{"compound": "baddeleyite-type HfO2", "system": "pair made of F replacing O and In replacing Hf, on the O site with 3 Hf neighbours at a mean 2.08 Å, net spin 1 μB at charge +1 and 0 μB at charge 0", "method": "DD-r2SCAN", "remark": "such values missed their lab check", "vertical emission energy if radiative (electron capture at charge +1) [eV]": 4.40}
{"compound": "F on O's site in amorphous InGaZnO4", "system": "mean over sites", "method": "HISS", "remark": "a learned potential made the glass; not checked against measurements; a lower hop is often missed; one hop doesn't show how mobile it is; the sites that gave a value needn't be typical", "lowest single-hop barrier (charge +1, F moves to another place) [eV]": 1.91}
{"compound": "alpha-Al2O3", "space_group": "R-3c", "system": "Ga on Al's site next to Si on Al's site, charge 0, spin 1/2, about C3 symmetry, nucleus: O with 4 Al at 1.86 to 2.00 Å, 3.09 Å from the atom with the most spin, mean of 3 alike", "method": "r2SCAN on HSE06 geometries", "remark": "this charge is never the stable one", "quadrupole coupling eQVzz/h of ¹⁷O [MHz]": 2.17, "net spin on the atom (in its Voronoi cell) [electrons]": 0.007}
{"compound": "amorphous In-Zn-O with In:Zn = 1:5", "system": "Zn atom (neighbours O at 1.85, 1.88 and 1.89 Å; nearest metal Zn at 2.88 Å; 2.35 Å from the defect) at an O vacancy (charge +2; the missing O was bonded to 1 In and 2 Zn; nearest metals In at 2.1 Å, Zn at 2.3 Å, Zn at 2.4 Å, Zn at 3.1 Å and Zn at 3.1 Å)", "method": "LAK on r2SCAN geometries", "remark": "such values missed their lab check; a learned potential made the glass", "quadrupole coupling C_Q of ⁶⁷Zn [MHz]": 59.5, "field-gradient asymmetry η": 0.17}